DFT results

* Ba1 Fe1 La1 O4(100) (I4mm, tetragonal), 3.8 Å thick: HISS net magnetic moment 0.71 μB/atom
* Al5 Co1 Cu1 Pt1(110) (P4mm, tetragonal), 8.0 Å thick: PBEsol surface energy 1.50 J/m2
* Bi1 Cd2 O6 Y1 (R3, rhombohedral), neutral cadmium vacancy (VCd) (site 2 of 2), supercell of 30 atoms: r2SCAN net spin moment of the cell 2 μB, largest spin moment on one atom 0.551 μB
* Mo3 Nb1 S7 Se1 (Pm, monoclinic), bismuth-on-molybdenum substitution (BiMo) (next to 6 S), on 1 of 6 sublattice sites: r2SCAN+D3(BJ) density of states within about 0.4 eV of the Fermi level 0.187 states/eV per atom
* ordered Sn<sub>0.5</sub>Ge<sub>0.5</sub>O<sub>2</sub> (Pmmm, orthorhombic): PBEsol formation energy -1.66 eV/atom
* H2 S2 Se1 Th2, sheet: HSE12 theoretical widest gap near the Fermi level 3.974 eV, theoretical gap between filled and empty levels 3.974 eV
* Al1 Au6 Pd2 (C2/m, monoclinic): r2SCAN+SOC density of states within about 0.2 eV of the Fermi level 0.308 states/eV per atom
* Fe1 Hf1 Mn1 Si2(100) (I-4m2, tetragonal), 5.5 Å thick: PBEsol+DMFT largest lasting moment of a d shell in the paramagnet 2.450 μB, largest instantaneous moment of a d shell 2.898 μB